Cs3Tl2GaO6 (C2/m) was studied in rMS-RPBEl (remark: doubtful), where its hole effective mass m$_{h}$* harmonically averaged over directions equals 1.661 m_e.
CdK$_{2}$S$_{4}$Sn (I-42m, #121) was studied in r2SCAN, where its hole effective mass m$_{h}$* harmonically averaged over directions equals 1.146 m_e.
Cu4ZnCdGe2S4Te4 (P1) was studied in r2SCAN, where its hole effective mass m$_{h}$* harmonically averaged over directions equals 0.287 m_e, its median optical transition energy equals 3.559 eV and its Cu$_{2}$CdGeS$_{2}$Te$_{2}$–Cu$_{2}$ZnGeS$_{2}$Te$_{2}$ mixing energy (C2 endmembers as reference) equals 4.130 meV/atom.
Br$_{2}$Cl$_{2}$Cs$_{2}$I$_{2}$Sn (Fmmm, #69) was studied in SCAN+rVV10 (remark: doubtful), where its hole effective mass m$_{h}$* harmonically averaged over directions equals 1.074 m_e.
Within r2SCAN, MgLa2HfO6 (R-3) is found to have a hole effective mass m$_{h}$* harmonically averaged over directions of 1.101 m_e.
Within rev-vdW-DF2, Ge$_{2}$SSeSn$_{2}$Te$_{2}$ (Pm, #6) is found to have a hole effective mass m$_{h}$* harmonically averaged over directions of 0.220 m_e and a SnGeSTe–SnGeSeTe mixing energy (Pm endmembers as reference) of 5.392 meV/atom.
BaSrTa2N2O4 (Cm) was studied in r2SCAN, where its hole effective mass m$_{h}$* harmonically averaged over directions equals 0.387 m_e and its median optical transition energy equals 5.577 eV.
Within r²SCAN+D3(BJ)-ATM+SOC, S$_{4}$SnTe (C2/m, #12) is found to have a hole effective mass m$_{h}$* harmonically averaged over directions of 0.641 m_e.
Pb4CdTe5 (C2/m) was studied in vdW-DF, where its hole effective mass m$_{h}$* harmonically averaged over directions equals 0.209 m_e.
At$_{4}$MgSn (C2/m, #12) was studied in MGGAC, where its hole effective mass m$_{h}$* harmonically averaged over directions equals 0.586 m_e.
Tl2HfCl4IBr (Cm) was studied in PBEsol (remark: doubtful), where its hole effective mass m$_{h}$* harmonically averaged over directions equals 1.072 m_e.
Ag$_{4}$GeHg$_{2}$S$_{2}$SiTe$_{6}$ (Cm, #8) was studied in r2SCAN, where its hole effective mass m$_{h}$* harmonically averaged over directions equals 0.181 m_e and its Ag$_{2}$HgGeSTe$_{3}$–Ag$_{2}$HgSiSTe$_{3}$ mixing energy (Cm endmembers as reference) equals 0.200 meV/atom.
As$_{2}$Ba$_{8}$N$_{4}$PSbZn$_{4}$ (Cm, #8) was studied in PBEsol (remark: doubtful), where its hole effective mass m$_{h}$* harmonically averaged over directions equals 0.264 m_e.
Ag$_{3}$As$_{2}$Cs$_{3}$ (R-3m, #166) was studied in mTASK, where its hole effective mass m$_{h}$* harmonically averaged over directions equals 1.579 m_e.
Cd$_{2}$HgMg$_{2}$S$_{5}$ (Cm, #8) was studied in r2SCAN, where its hole effective mass m$_{h}$* harmonically averaged over directions equals 0.532 m_e.
Within r2SCAN, W2OsTe4 (P-1) is found to have a hole effective mass m$_{h}$* harmonically averaged over directions of 0.942 m_e.
Within PBEsol, AuGeRhS$_{4}$ (Imma, #74) is found to have a hole effective mass m$_{h}$* harmonically averaged over directions of 0.557 m_e.
Within r2SCAN, Hg$_{2}$MgTe$_{3}$ (Cc, #9) is found to have a hole effective mass m$_{h}$* harmonically averaged over directions of 0.159 m_e.
A 2D form of GeS$_{2}$Se$_{2}$Sn (Cm, #8) (N = 2 layers) was studied in PBEsol+D3(BJ) (remark: doubtful: the gap is so narrow that the bands may be inverted), where its hole effective mass m$_{h}$* harmonically averaged over directions equals 0.450 m_e.
As$_{5}$Ba$_{6}$H$_{6}$Mg$_{6}$P (P31m, #157) was studied in r2SCAN, where its hole effective mass m$_{h}$* harmonically averaged over directions equals 0.610 m_e and its BaMgAsH–BaMgPH mixing energy (P3m1 endmembers as reference) equals 0.321 meV/atom.
Within WC, GaH$_{2}$K (Cmcm, #63) (remark: doubtful) is found to have a hole effective mass m$_{h}$* harmonically averaged over directions of 0.289 m_e.
Al$_{2}$S$_{2}$Se$_{2}$Sr (Cccm, #66) was studied in LMBJ, where its hole effective mass m$_{h}$* harmonically averaged over directions equals 0.920 m_e.
Within r2SCAN, Al$_{4}$N$_{5}$Sc (Immm, #71) is found to have a hole effective mass m$_{h}$* harmonically averaged over directions of 0.504 m_e.
Within r2SCAN, CsAc2F7 (Cmmm) (remark: doubtful) is found to have a hole effective mass m$_{h}$* harmonically averaged over directions of 1.750 m_e.
Within r²SCAN+D3(BJ)-ATM, cadmium iodide (R-3m, #166) is found to have a hole effective mass m$_{h}$* harmonically averaged over directions of 0.959 m_e.
Within rVV10, a 2D form of S$_{4}$Sb$_{6}$Se$_{2}$Te$_{3}$ (Cm, #8) (N = 2 layers) (remark: doubtful) is found to have a hole effective mass m$_{h}$* harmonically averaged over directions of 0.508 m_e.
Within mBEEF, CsRbSe$_{4}$Y$_{2}$ (P-6m2, #187) is found to have a hole effective mass m$_{h}$* harmonically averaged over directions of 0.684 m_e.
Within LDA, Cs$_{2}$Se$_{2}$SnTe$_{2}$Zn (C2, #5) is found to have a hole effective mass m$_{h}$* harmonically averaged over directions of 0.496 m_e, a VRH shear modulus G of 11.52 GPa, an aggregate Young's modulus Y (VRH) of 29.76 GPa, a frequency of the highest optical mode at Γ in the computed cell of 226.6 cm⁻¹, a Cs$_{2}$ZnSnTe$_{4}$–Cs$_{2}$ZnSnSe$_{4}$ mixing energy (I-42m endmembers as reference) of 16.20 meV/atom and a ν$_{H}$ of 0.292.
PtS$_{5}$SeSnZr (Cm, #8) was studied in rev-vdW-DF2, where its hole effective mass m$_{h}$* harmonically averaged over directions equals 0.712 m_e and its ZrSnPtS$_{6}$–ZrSnPtSe$_{6}$ mixing energy (Cm endmembers as reference) equals 1.250 meV/atom.
Within r²SCAN+D3(BJ), CdK$_{3}$P$_{2}$Rb (R3m, #160) is found to have a hole effective mass m$_{h}$* harmonically averaged over directions of 2.379 m_e.
Within PBEsol, Br$_{4}$Cs$_{2}$Mg (I4/mmm, #139) is found to have a hole effective mass m$_{h}$* harmonically averaged over directions of 1.489 m_e, a VRH shear modulus G of 7.40 GPa, an aggregate Young's modulus Y (VRH) of 19.45 GPa, a C$_{11}$ of 33.92 GPa and a C$_{12}$ of 8.66 GPa.
Ag$_{2}$Sc$_{2}$Se$_{3}$Sr$_{2}$Te$_{3}$ (Amm2, #38) was studied in PBEsol, where its hole effective mass m$_{h}$* harmonically averaged over directions equals 0.285 m_e, its median optical transition energy equals 3.439 eV and its SrScAgTe$_{3}$–SrScAgSe$_{3}$ mixing energy (Cmcm endmembers as reference) equals 15.17 meV/atom.